Au3Cd (space group I4/mmm), under uniaxial strain of +1% in the [110] direction by DFT (LDA) => D(E) averaged from about 0.2 eV below to about 0.2 eV above EF 0.297 states/eV per atom, Fermi-surface average of vF 12.86 10⁵ m/s, E(ε) − E(0) 0.462 meV per atom, uniaxial stress (tension positive) 0.723 GPa
Ni3P2 (space group P-4m2), under uniaxial strain of +3% in the [100] direction by r2SCAN+rVV10 => D(E) averaged from about 0.2 eV below to about 0.2 eV above EF 0.717 states/eV per atom, E(ε) − E(0) 3.055 meV per atom, uniaxial stress (tension positive) 2.425 GPa